Computed values

| Crystal | Space group | System | Method | Result |
|---|---|---|---|---|
| ilmenite NaSbO3 | R-3 | +1.2% biaxial strain in the (0001) plane | PET-OMAD-S (machine-learned potential) | wavenumber of the lowest-lying optical phonon at the Brillouin zone centre (negative if imaginary) 144.4 1/cm |
| Hg5S3Se2 | I-4m2 | on the lattice of Cd5S3Se2 | Stillinger-Weber (force field) | single-crystal elastic constant C44 26.38 GPa; polycrystalline Poisson's ratio ν (Hill average) 0.346; longitudinal sound velocity v<sub>l</sub> (polycrystalline) 3.393 km/s; isotropic aggregate V<sub>S</sub> 1.647 km/s; Debye temperature from elastic constants 186.1 K |
| tetragonal CsPbBr<sub>2</sub>Cl | P4/mmm | (100) in-plane biaxial strain of +0.8% | SevenNet-0+D3(BJ) (machine-learned potential) | strain-induced change in total energy 0.866 meV/atom; average in-plane stress (σ<sub>xx</sub> + σ<sub>yy</sub>)/2 (tensile > 0) 0.425 GPa |
| orthorhombic Pb<sub>2</sub>NbTiO<sub>6</sub> | Pmm2 | - | PBE | electronic density of states near the Fermi level (within about 0.2 eV) 0.261 states/eV per atom |